Task: estimate the r²SCAN result for Ba2LaPdO6 (Fm-3m).
Answer: relative change in magnetic moment per unit volumetric strain, (dM/M)/(dV/V) 0.18 and B 128 GPa

Q: What does r²SCAN give for YPtIn6 (P4/mmm)?
A: The interband contribution to ε_2 at 0.5 eV is 84, the interband contribution to ε_2 at 0.75 eV is 70, the interband contribution to ε_2 at 1 eV is 44, the interband contribution to ε_2 at 1.25 eV is 32, the interband contribution to ε_2 at 1.5 eV is 32 and the interband contribution to ε_2 at 2 eV is 31.